First-principles data

| compound | symmetry | theory | remark | result |
|---|---|---|---|---|
| SrO2 | C2/c | r²SCAN | - | net spin moment 0.00 μB per atom |
| Fe$_{3}$GaPt$_{2}$ | Cmmm, no. 65 | r²SCAN+rVV10 | - | maximum directional plasma frequency ω$_{p}$,max 5.98 eV; squared plasma energy (ħω_p)² of the majority spin channel less that of the minority channel 21.0 eV² |
| Li2TiVN3 | R3m | r²SCAN | - | net spin moment 0.00 μB per atom |
| CdNa$_{2}$O$_{2}$ | Pbcn, no. 60 | G0W0@r²SCAN | - | smallest vertical quasi-particle gap at the G₀W₀ level with an r²SCAN reference 2.89 eV; energy difference between the lowest direct and fundamental quasiparticle gaps (G₀W₀, r²SCAN starting point) 0.00 eV |
| Mg3In | R-3m | r²SCAN | - | current spin polarization (I$_{maj}$ − I$_{min}$)/(I$_{maj}$ + I$_{min}$) 0.0 %; lowest plasma frequency ω$_{p}$ along any direction 5.88 eV; maximum directional plasma frequency ω$_{p}$,max 6.00 eV; resistivity–mean free path product 13.2 10⁻¹⁶ Ω m²; ρ$_{0λ}$ along the optimal transport axis 13.0 10⁻¹⁶ Ω m²; worst-axis ρλ product 13.6 10⁻¹⁶ Ω m² |
| In3Te4Cl | Cm | r²SCAN+rVV10 | - | total (electronic + ionic) dielectric constant 11.6 |
| RbPd4S2 | Cmmm | r²SCAN+rVV10 | the magnetic order is undecided | net spin moment 0.06 μB per atom |
| BiK$_{2}$Mg$_{2}$Sb$_{2}$ | P4/nmm, no. 129 | r²SCAN | - | net spin moment 0.00 μB per atom |
| Ge$_{2}$Ni$_{2}$Sr | I4/mmm, no. 139 | r²SCAN | - | v$_{F}$ (rms) 5.41 10⁵ m/s |
| KInSnTe4 | I222 | r²SCAN+rVV10 | - | volume per atom 38.3 Å³ per atom |
| CNb$_{2}$S | P$\bar{6}$m2, no. 187 | r²SCAN | - | net spin moment 0.00 μB per atom |
| BrITh | P6$_{3}$/mmc, no. 194 | r²SCAN | - | minimum principal-axis plasma energy ħω_p,min 0.12 eV; solar-weighted absorptance of a planar surface 65 %; plasmonic FOM (−Re ε/Im ε) at 633 nm 0.00; optical reflectivity at a wavelength of 633 nm 23 %; visible light transmittance of a film 10 nm thick 69 % |
| tritin tetroxide | Aea2, no. 41 | r²SCAN | - | calculated Kane energy at the minimum direct band gap 0.04 eV |
| CsZnGaSe3 | Amm2 | r²SCAN | - | net spin moment 0.00 μB per atom |
| Th3RhAl5 | P-62m | phonons alone in PBEsol, at 300 K | - | electron mean free path λ (300 K) 7.2 nm |
| LiPH2Se2 | C2/m | r²SCAN+D4 | - | volume per atom 18.4 Å³ per atom |